First-principles data

## Ni4Ag5 (I4/mmm, tetragonal)
HSE results
theoretical bandgap: 0.00 eV

## NbMoC2 (P-62m, hexagonal)
r2SCAN+rVV10 results
ΔHf: -0.23 eV/atom

## GeSeTe (Pmm2, orthorhombic), isolated sheet, 5 monolayers
r2SCAN+rVV10 results
density of states within about 0.2 eV of the Fermi energy: 0.272 states/eV per atom

## TaNb3As2P2 (Cm), (010) surface, 6.8 Å film
GGA-PBEsol results
surface energy σ: 2.68 J/m^2

## TaRuAu (I4mm, tetragonal), gold-site nickel, 1/9 substitution
TPSS results
remark: doubtful: it includes the strain energy of another functional's geometry
substitution energy E_sub: 0.27 eV

## LaIr4Zn8 (C2/m), In substituting for Zn (next to 4 Ir and 6 Zn), 1 in 16
vdW-DF-C09 results
remark: doubtful: it includes the strain energy of another functional's geometry
substitution energy E_sub: 0.59 eV

## La5Co2Sn (Fmmm), Mn substituting for Co, 1 in 8
PET-OMat-S (machine-learned potential) results
substitution energy E_sub: 0.74 eV

## (0001) Pt3Pd surface (P6_3/mmc, hexagonal), 4.6 Å thick
HSE results
density of states within about 0.2 eV of the Fermi energy: 0.788 states/eV per atom

## CaLa2Zn3 (P4/mmm), Cd substituting for Zn (next to 4 Ca and 4 La), 1 in 12
HSE results
density of states within about 0.4 eV of the Fermi energy: 0.638 states/eV per atom

## 4H-SnS2, tin-site zinc, 1/8 substitution
r2SCAN+rVV10 results
unit cell dimension a: 3.657 Å
lattice parameter c: 11.58 Å
mean distance between the dopant and its 6 nearest neighbours: 2.504 Å
atomic volume change ΔΩ/Ω0: -3.285 %

## (0 1 0) TeO2 surface (Ima2, orthorhombic), 13.1 Å thick
LAK results
remark: doubtful: it includes the strain energy of another functional's geometry
surface energy σ: 0.42 J/m^2

## Pd3Au4AgSn8 (P-3m1)
r²SCAN results
unit cell dimension a: 4.218 Å
lattice parameter c: 22.60 Å

## SrCu3O4 (Pm-3n), neutral Cu vacancy, 32-atom cell
r²SCAN results
density of states within about 0.4 eV of the Fermi energy: 0.367 states/eV per atom

## TiTa3NbC5 (Cm, monoclinic)
HSE results
density of states within about 0.4 eV of the Fermi energy: 0.234 states/eV per atom

## V2OH2F2 (C2/c, monoclinic)
HSE results
largest atomic spin magnetic moment: 1.970 μ_B

## (0 1 0) double perovskite La2NiTiO6 surface, 5.5 Å thick
r²SCAN results
surface energy σ: 1.19 J/m^2

## VW2Si6 (I4/mmm), Ta substituting for V, 1 in 4
r²SCAN results
density of states within about 0.4 eV of the Fermi energy: 0.227 states/eV per atom

## (1 0 0) CoCrAs2 surface (Pmn2_1, orthorhombic), 3.5 Å thick
GGA-PBEsol results
density of states within about 0.4 eV of the Fermi energy: 0.918 states/eV per atom
spin polarization P close to the Fermi level: 1.26 %
largest atomic spin magnetic moment: 1.888 μ_B

## B8As3P5 (Cm, monoclinic)
PET-MAD-S 1.6 (machine-learned potential) results
longitudinal sound velocity vl (polycrystalline): 9.435 km/s
transverse wave speed cT in a polycrystalline solid: 6.064 km/s
elastic Debye temperature θD: 856.4 K

## titanite-type CaGe2O5 (C2/c), Au substituting for Ge (4-fold site), 1 in 8
PBEsol+D3(BJ) results
net magnetic moment of the simulation cell (spin only): 0.999 μ_B
largest atomic spin magnetic moment: 0.274 μ_B

## (1 0 0) MoCoGa surface (I4mm, tetragonal), 11.0 Å thick
HSE results
density of states within about 0.2 eV of the Fermi energy: 0.394 states/eV per atom
spin polarization P close to the Fermi level: -9.45 %
largest atomic spin magnetic moment: 1.913 μ_B

## WNi2 (Immm), (110) surface, 4.2 Å film
WC results
work function Φ: 4.78 eV

## Zn2TiO4 (Fd-3m, cubic), zinc-site lithium, 1/8 substitution
WC results
remark: doubtful: the moment doesn't fit the electron count, so bands are partly filled on this k-mesh
net magnetic moment of the simulation cell (spin only): 0.584 μ_B
largest atomic spin magnetic moment: 0.039 μ_B

## (1 1 0) Fe5Ir4 surface (I4/mmm, tetragonal), 11.0 Å thick
optPBE-vdW results
work function Φ: 5.06 eV

## PdPtGe (P4/nmm)
WC+SOC results
density of states within about 0.2 eV of the Fermi energy: 0.173 states/eV per atom

## ZrIn6 (Fm-3m, cubic), indium-site magnesium, 1/24 substitution
HSE results
substitution energy E_sub: -0.43 eV

## (0 0 1) YIrO4 surface (P2_1/c, monoclinic), 3.6 Å thick
GGA-PBEsol results
surface energy σ: 1.16 J/m^2

## SrCuSn2, film, in (001) orientation,, ≈9 Å thick, Sn → Ge substitution at the outermost Sn sites
GGA-PBEsol results
theoretical bandgap: 0.00 eV

## Hf2TiSe6, neutral titanium monovacancy in a sheet, 36 atoms per supercell
HSE results
theoretical largest spacing between adjacent energy levels near the Fermi level: 0.788 eV

## Cs2TlVSe4 (I-42m, tetragonal)
r2SCAN+SOC results
remark: doubtful: it includes the strain energy of another functional's geometry
ΔHf: -1.06 eV/atom

## In3AlAs4 (Cm, monoclinic), aluminum-site iron (site 2 of 2), 1/6 substitution
GGA-PBEsol results
remark: doubtful: the moment doesn't fit the electron count, so bands are partly filled on this k-mesh
net magnetic moment of the simulation cell (spin only): 4.679 μ_B
largest atomic spin magnetic moment: 3.279 μ_B

## TiW7 (P-4m2, tetragonal), titanium-site niobium, 1/4 substitution
HSE12s results
density of states within about 0.4 eV of the Fermi energy: 0.515 states/eV per atom